crystal & space group & case & method & remark & result \\
\hline
Bi$_6$Te$_2$S & P$\bar{3}$m1, No. 164 & - & r2SCAN+rVV10 & - & average volume per atom 33.4 Å3/atom \\
Nb$_2$MoO$_{14}$S$_2$(001) & P$\bar{1}$, No. 2 & - & HSE06, with the vacuum from r2SCAN+rVV10 & - & ionization energy I from DFT-HSE06 10.63 eV; electron affinity χ of the lowest-energy surface calculated with HSE06 7.28 eV \\
bismuth rhodium telluride (BiRh$_2$Te$_3$) & Pm, No. 6 & - & DFT (r2SCAN) & - & formation energy per atom -0.43 eV/atom \\
titanium lead carbide (Ti$_5$PbC$_4$) & P6$_3$/mmc, No. 194 & (0001) surface plane & DFT (r2SCAN) & - & work function Φ 4.73 eV \\
scandium magnesium carbide (Sc$_2$MgC) & P3m1, No. 156 & - & DFT-PBEsol & - & magnetization M 0.00 μB per atom \\
Y5Ge6 & Cmmm & - & DFT (r2SCAN) & - & average volume per atom 22.3 Å3/atom \\
thallium molybdenum oxide (Tl$_2$MoO$_6$) & I4$_1$/acd, No. 142 & - & DFT (r2SCAN) & - & average volume per atom 13.9 Å3/atom \\
K$_4$H$_4$O$_3$ & R3m, No. 160 & - & DFT (r2SCAN) & - & magnetization M 0.00 μB per atom \\
Sn$_3$O$_2$F$_2$ & P2$_1$/c, No. 14 & - & r2SCAN+rVV10 & - & mass per unit volume 5.81 g/cm³; crystal binding energy relative to isolated atoms 4.40 eV/atom \\
intermetallic ScTi$_2$Al$_3$ & Cmmm, No. 65 & - & DFT-PBEsol & - & mean energy for a set of vacant lattice sites 1.65 eV \\
tin tantalum oxide (SnTa$_4$O$_{11}$) & P6$_3$22, No. 182 & (11$\bar{2}$2) surface plane & DFT (r2SCAN) & - & surface energy per unit area 1.09 J/m^2 \\
sodium calcium zirconium nitride (NaCa$_3$Zr$_4$N$_8$) & R$\bar{3}$m, No. 166 & - & DFT (r2SCAN) & the magnetic order is undecided & largest local moment 0.12 μ_B; magnetisation μ$_{0M}$ 0.04 T; magnitude of the spin polarisation of the Fermi-level density of states 49 % \\
lead silicide (PbSi$_{31}$) & I$\bar{4}$3m, No. 217 & - & DFT (r2SCAN) & - & formation energy per atom 0.04 eV/atom \\
lutetium scandium tungsten nitride (Lu$_2$Sc$_4$WN$_8$) & Imm2, No. 44 & - & DFT (r2SCAN) & - & magnetization M 0.00 μB per atom \\
MgZnSnO4 & Imma & - & DFT (r2SCAN) & - & average volume per atom 11.5 Å3/atom \\
CrZn12 & Im-3 & no spin & DFT (r2SCAN) & - & bulk modulus 92 GPa \\